HSE06 ΔSCF on r2SCAN+rVV10 geometries gives a surface Y atom (bonded to 5 O and F, and to O of the adsorbate; 1.2 Å below the adsorbate-free surface's top heavy atom) beside reacted MoO2Cl2 (split into ClMoO2 (on O and Y) and Cl (on Y)) on fluorinated bixbyite Y2O3(111) at a bridging F coverage of 3.1 nm⁻² (coverage = 0.52/nm2) (remark: its lab check passed, but had no case like this; its calibration, in a metal, may not carry over; other products may be lower; less sure for a transition metal in a compound) an Y 3d5/2 BE (vs. E_vac of the adsorbate-free surface, one-point calibration to experiment) of 161.78 eV.